Simulation summary

DFT (r2SCAN) run on orthorhombic GaLiMg in Pnma, (210)-oriented surface finished: surface energy = 0.66 J/m2
r2SCAN+rVV10 run on γ-gallium(II) selenide in R3m, (0001)-oriented surface finished: surface energy = 0.13 J/m2
DFT (r2SCAN) run on orthorhombic BCuSe2 in Pna21, (100)-oriented surface finished: surface energy = 0.26 J/m2
r2SCAN+rVV10 run on tetragonal PbSe3 in P-421m, (301)-oriented surface finished: surface energy = 0.32 J/m2
DFT (r2SCAN) run on monoclinic Ba2BrF7Zn2 in P21/m, (110)-oriented surface finished: surface energy = 0.46 J/m2
r2SCAN+rVV10 run on AgOCN in P21/m, (10-1) surface finished: surface energy = 0.22 J/m2
DFT (r2SCAN) run on trigonal AlGa2Ni2 in P-3m1, (01-12)-oriented surface, non-spin-polarized finished: surface energy = 1.75 J/m2
DFT (r2SCAN) run on Rb2As3 in Fddd, (101) surface finished: surface energy = 0.16 J/m2
DFT (r2SCAN) run on TiCoB in P-62m, (21-31) surface, no spin finished: surface energy = 3.24 J/m2
r2SCAN+rVV10 run on monoclinic BiSb3Se2Sr8 in C2, (010)-oriented surface (remark: perhaps lowered by a distortion) finished: surface energy = 0.63 J/m2
r2SCAN+rVV10 run on monoclinic Ag3Ge3P6SiSn in Cm, (21-1)-oriented surface (remark: may be polar) finished: surface energy = 1.07 J/m2
DFT (r2SCAN) run on cubic Fe3Ge4Sb3 in Im-3m, (211)-oriented surface finished: surface energy = 0.59 J/m2
DFT (r2SCAN) run on theta-aluminium oxide in C2/m, (100)-oriented surface finished: surface energy = 0.81 J/m2; vs expt.: Al2O3 (phase not stated): mean surface energy = 0.905 J/m² (face)
r2SCAN+rVV10 run on tetragonal BeGeN2 in P-4m2, (100)-oriented surface finished: surface energy = 2.84 J/m2
DFT (r2SCAN) run on triclinic CdCl6Ga2Hg3S2 in P-1, (-111)-oriented surface finished: surface energy = 0.19 J/m2
r2SCAN+rVV10 run on Ag3Sn3Ge2P6 in I-43m, (211) surface (remark: perhaps lowered by a distortion) finished: surface energy = 0.93 J/m2
r2SCAN+rVV10 run on LiIn4P3TeS in R3m, (11-20) surface finished: surface energy = 0.65 J/m2
DFT (r2SCAN) run on Co5In11 in P2/m, (010) surface finished: surface energy = 0.86 J/m2
DFT (r2SCAN) run on O3-NaO2Ti, (0001)-oriented surface finished: surface energy = 0.90 J/m2
DFT (r2SCAN) run on cubic C3Sc4 in I-43d, (211)-oriented surface (remark: may be polar) finished: surface energy = 1.96 J/m2
DFT (r2SCAN) run on Sc2PdGa8 in P4/mmm, (100) surface finished: surface energy = 1.02 J/m2
DFT (r2SCAN) run on hexagonal ErHgSn in P63mc, (11-20)-oriented surface finished: surface energy = 0.57 J/m2
DFT (r2SCAN) run on tetragonal BeIr2Pt6Si3 in P-4m2, (001)-oriented surface finished: surface energy = 1.99 J/m2
DFT (r2SCAN) run on orthorhombic HfMoNb4 in Pmma, (103)-oriented surface finished: surface energy = 2.29 J/m2